Calculated properties

MoC (P-6m2), vacancy-mediated migration of Ta, substitutional on the Mo site, paired with a Mo vacancy, chemical potentials limited by the elemental phases or spontaneous vacancy formation, competing compounds neglected / PBEsol on r2SCAN geometries (remark: the same calculation in r2SCAN missed its lab check; diffusion in real samples may be far faster) / activation energy of diffusion with equilibrium vacancies (Mo-rich): 9.27 eV / activation energy of diffusion with equilibrium vacancies (C-rich): 8.82 eV